Simulation summary

| formula | space group | system | functional | lattice constant a [Å] | lattice constant b [Å] | lattice constant c [Å] | density [g/cm³] | mean distance to the nearest neighbour [Å] | shortest distance from Y to its first shell of neighbours [Å] |
|---|---|---|---|---|---|---|---|---|---|
| monoclinic Y₆Ag₄AlGa | C2/m | +0.8% biaxial strain parallel to (010) | r2SCAN meta-GGA | 15.48 | 5.081 | 8.922 | 6.142 | 3.098 | 3.068 |